Computed values

According to a mean-field microkinetic model on rev-vdW-DF2 (worse than guessing on published processes), thermal ALD of Rh on Rh(111) from [RhCl(CO)2]2, then O2, then CH3OH (doses: 10 Pa for 2 s then 100 Pa for 10 s then 100 Pa for 10 s, with 5 s purges) (remark: this model missed its lab check; the model has no sink for the precursor's carbon, so any that stays limits growth; no growth of Rh, with solid RhO2 favoured; that may be false, as this functional puts deposition too far uphill; a gap in growth may be false, as a full layer can jam in the model) has a net Rh growth per cycle (300 °C) of 0.00 atoms/nm².

According to a mean-field microkinetic model on rev-vdW-DF2 (worse than guessing on published processes), thermal ALD of RhSi on Si-terminated MnP-type RhSi(011) (axes b < a < c) from RhH(PF3)4, then SiCl4, then H2 (doses: 10 Pa for 2 s then 100 Pa for 10 s then 100 Pa for 10 s, with 5 s purges) (remark: this model missed its lab check; growth from the precursor alone may be false; no growth of RhSi; that may be false, as this functional puts deposition too far uphill) has a net Rh growth per cycle (400 °C) of 0.11 atoms/nm² and a net Si growth per cycle (400 °C) of 0.11 atoms/nm².